DFT results

Compound & Space group & System & Method & Remark & Result \\
\hline
(001)-oriented CoWP surface & Pnma & slab thickness = 10.1 Å & r²SCAN+SOC & - & density of states within about 0.2 eV of the Fermi level 0.577 states/eV per atom \\
(100)-oriented CuAl$_{5}$ surface & Cmmm & slab thickness = 5.9 Å & PBEsol & - & density of states within about 0.2 eV of the Fermi level 0.432 states/eV per atom \\
Ti2CN & R-3m & (11-20) surface, 6.0 Å film & r²SCAN & doubtful & density of states within about 0.2 eV of the Fermi level 0.525 states/eV per atom \\
ScCd$_{3}$ & P6$_{3}$/mmc & - & PBEsol & - & density of states within about 0.2 eV of the Fermi level 0.582 states/eV per atom \\
(010)-oriented Fe$_{3}$CoPdNi surface & Amm2 & slab thickness = 7.3 Å & rev-vdW-DF2 & - & density of states within about 0.2 eV of the Fermi level 1.038 states/eV per atom; spin polarisation near the Fermi level -70.21 %; largest spin moment on one atom 2.924 μB \\
(11-20)-oriented 1H-CaAlSi surface & P-6m2 & slab thickness = 6.3 Å & PBEsol & - & density of states within about 0.2 eV of the Fermi level 0.563 states/eV per atom \\
LiAg$_{3}$ & I4/mmm & - & PBEsol & - & density of states within about 0.2 eV of the Fermi level 0.289 states/eV per atom; mean Fermi velocity 10.79 10⁵ m/s \\
(11-20)-oriented Si$_{5}$C surface & P3m1 & slab thickness = 5.4 Å & PW91 & - & density of states within about 0.2 eV of the Fermi level 0.276 states/eV per atom \\
Ta6Mo & C2/m & (001) surface, 14.5 Å film & RPBE & - & density of states within about 0.2 eV of the Fermi level 1.055 states/eV per atom \\
KHg$_{2}$ & Imma & - & LDA & - & density of states within about 0.2 eV of the Fermi level 0.512 states/eV per atom \\
(010)-oriented PdNiGe$_{2}$ surface & P2$_{1}$/m & slab thickness = 3.5 Å & PBEsol & doubtful & density of states within about 0.2 eV of the Fermi level 0.644 states/eV per atom \\
R8 Ge & R-3 & - & r²SCAN & - & density of states within about 0.2 eV of the Fermi level 0.093 states/eV per atom \\